Computed values

Crystal; Case; Theory; Remark; Log10 of the backward rate constant in s⁻¹ (300 °C, per site at unit coverages)
the reaction Si2H6* → SiH3SiH2* + H* on Si-terminated C54-TiSi2(111) precovered with 10.3 Cl per nm²; 1.36 nm² cell; harmonic transition-state theory on r²SCAN+rVV10//rev-vdW-DF2; "the same calculation in rev-vdW-DF2 missed its lab check on clean surfaces' barriers; the surface itself rearranges; the layer rearranges into a lower form than its reference; an adsorbed state may be short-lived; the layer rearranges into a higher form than its reference, and a lower one may exist; the layer has a lower arrangement that the search missed; the barrier may be too high, as the path starts above the reactants' lowest state; counts from the reactant's rearranged layer; the top may be too high, as its layer is in a higher form than the reactant's; may include a further rebuilding of the surface"; -4.4
the reaction AlCl3* → AlCl2* + Cl* on W(110); -; harmonic transition-state theory on optB88-vdW//rev-vdW-DF2; "the same calculation in rev-vdW-DF2 missed its lab check on barriers; a pose with a barely broken bond is lower; it probably has a faster way to split"; 10.8